1. SnSi3O8 (space group P3), -3% biaxial strain in the (0001) plane: DFT-PBE computed smallest direct gap 3.685 eV
2. CuAu-ordered Ga0.5Al0.5N (space group P-4m2), -3% uniaxial strain along [001], other dimensions held: DFT-PBEsol computed smallest direct gap 3.058 eV